First-principles data

cadmium ferrite [#141]; r²SCAN; hole mass (harmonic mean over directions): 1.300 m_e; largest spin moment on one atom: 4.080 μB
beta-sodium disulfide, at 2 GPa; GGA-PBE (remark: doubtful); hole mass (harmonic mean over directions): 0.930 m_e
body-centered tetragonal zinc oxide, biaxially strained by +2% in the (001) plane; GGA-PBEsol; hole mass (harmonic mean over directions): 0.348 m_e; energy relative to the unstrained cell: 3.948 meV/atom; mean in-plane stress, positive in tension: 2.793 GPa; vs measured: unstrained ZnO (wurtzite, P63mc): hole mass 0.59 m_e
AlGaIn6N8 [#156], biaxially strained by -1.5% in the (0001) plane; LDA; hole mass (harmonic mean over directions): 0.189 m_e; energy relative to the unstrained cell: 6.365 meV/atom; mean in-plane stress, positive in tension: -4.789 GPa
Te2MoO9 [P-3m1], at 3 GPa; GGA-PBEsol (remark: doubtful); hole mass (harmonic mean over directions): 1.255 m_e
niobium oxytrichloride [#113], uniaxial strain ε = +3.6% along [100]; rev-vdW-DF2 (remark: doubtful); hole mass (harmonic mean over directions): 2.692 m_e
SnCO4 [#5]; GGA-PBE; hole mass (harmonic mean over directions): 4.726 m_e
Hf2ZrBa3O9 [#123], biaxially strained by +1% in the (001) plane; GGA-PBE (remark: doubtful); hole mass (harmonic mean over directions): 1.213 m_e